Calculated properties

PET-MAD-S 1.6 (machine-learned potential) run on In2NAs (#156), (10-10) in-plane biaxial strain of -3% finished: volume = 20.7 Å³/atom
HSE12 run on ordered Cd2Sn0.5Ge0.5O4 (#12) finished: lowest Γ-point phonon frequency excluding acoustic modes (imaginary reported as negative) = 66.71 cm^-1
SevenNet-0 (machine-learned potential) run on Ba2NiAgN (P4/mmm) finished: isotropic shear modulus μ (Hill approximation) = 16.74 GPa, E_VRH = 44.56 GPa, elastic constant C11 = 69.61 GPa, elastic constant C12 = 25.95 GPa, elastic constant C13 = 20.55 GPa, elastic constant C33 = 133.6 GPa
r2SCAN+D3(BJ) run on GaScTe3 (#36) finished: lowest Γ-point phonon frequency excluding acoustic modes (imaginary reported as negative) = 34.37 cm^-1
PBEsol run on NiCo2Si3P6 (#5), at a pressure of 8 GPa (remark: without LO-TO splitting) finished: highest Γ-point phonon frequency = 564 cm^-1
PBEsol run on Pt2Hf (#63) finished: E_f = -1.03 eV per atom
rev-vdW-DF2 run on PbSn4GeSi2 (#8) finished: volume = 30.6 Å³/atom
PBEsol run on AuCu4Pd (F-43m) finished: volume = 12.8 Å³/atom
r2SCAN run on CdSr2S3 (#71) finished: lowest Γ-point phonon frequency excluding acoustic modes (imaginary reported as negative) = -61.37 cm^-1, relative permittivity εr (electronic contribution, averaged over directions) = 5.235, polarization-averaged long-wavelength refractive index = 2.288
revPBE0 run on SnPbSe2 (#160) finished: calculated direct gap Eg,dir = 2.062 eV
sX-LDA run on KGeAs (#156) finished: calculated band gap = 0.45 eV
MS1 run on Zn3PtSn8 (Pm-3m) (remark: doubtful) finished: average DOS within approximately ±0.4 eV of the Fermi level = 0.486 states/eV per atom
HSE06 run on HfCdAu2Se2Te2 (#42) finished: density = 7.579 g/cm3, mean nearest-neighbor separation = 2.636 Å, lattice parameter along the a axis = 8.860 Å, b lattice parameter = 8.922 Å, c-axis length = 12.17 Å, ⟨d⟩ from the Au site to its 4 NNs = 2.689 Å
PBEsol run on VPt2Al (Fm-3m) finished: lowest Γ-point phonon frequency excluding acoustic modes (imaginary reported as negative) = 44.76 cm^-1
r2SCAN+D3(BJ)-ATM run on ScAgNa2Cl6 (#148) finished: εs = 7.8
PET-OMAD-S (machine-learned potential) run on AuHgPd4Zr2 (#65) finished: compression modulus = 162 GPa
PET-MAD-S 1.6 (machine-learned potential) run on LuNbO4 (C2/m) finished: volume = 14.7 Å³/atom
HSE06 run on ordered W1.5Mo1.5AlC2 (#164) finished: average DOS within approximately ±0.4 eV of the Fermi level = 0.572 states/eV per atom
r2SCAN run on SrSi2 (R-3m) finished: basal-plane ρe-ph at 300 K = 31.71 uOhm cm, e-ph resistivity at 300 K (I ∥ c) = 33.84 uOhm cm, λ = 0.221, electron MFP at 300 K = 17.56 nm
HSE06 run on Au3Al (#221) (remark: without LO-TO splitting) finished: highest Γ-point phonon frequency = 163 cm^-1
SOGGA run on Ca2VO4 (Fd-3m) finished: average DOS within approximately ±0.4 eV of the Fermi level = 0.434 states/eV per atom, spin polarization near EF = 94.54 %, largest atomic spin magnetic moment = 0.899 Bohr magnetons
r2SCAN run on HfZrN (Cmmm) finished: volume = 15.8 Å³/atom
PBEsol run on ordered LaLuP0.5Sb0.5Bi (#10) finished: polycrystalline transverse sound velocity = 2.028 km s⁻¹, Debye temperature ΘD from the average sound velocity = 217.6 K
PBEsol run on Al2GaP2Sb (#119), -1.2% [001] uniaxial strain finished: volume = 22.9 Å³/atom
LDA+SOC run on RhBaAsO6 (#149), lattice parameters set to BaRhSbO6 values finished: magnetization M = 0.09 μB per atom
r2SCAN run on ordered CdS0.2Se0.2Te0.6 (#160), -1.6% [0001] uniaxial strain finished: calculated band gap = 0.65 eV
sX-LDA run on K2HOCl (#11), +2% [001] uniaxial strain finished: calculated direct gap Eg,dir = 5.003 eV
rVV10 run on TiSSe (#31) finished: volume = 21.5 Å³/atom
r2SCAN run on Zn3BeMg2Te6 (#156) finished: density = 4.821 g/cm3, mean nearest-neighbor separation = 2.622 Å, lattice parameter along the a axis = 4.341 Å, c-axis length = 21.52 Å, ⟨d⟩ from the Zn site to its 4 NNs = 2.653 Å
AM05 run on Mo3Ru (P4/mmm) finished: average DOS within approximately ±0.2 eV of the Fermi level = 1.160 states/eV per atom, mean carrier speed at the Fermi energy = 3.530 10⁵ m/s
LDA run on Cr3N2 (R-3m), -1.6% uniaxial strain along [1-100] finished: calculated band gap = 0.00 eV
PET-OMat-S (machine-learned potential) run on PdVGeSi (#31) finished: lowest Γ-point phonon frequency excluding acoustic modes (imaginary reported as negative) = 96.12 cm^-1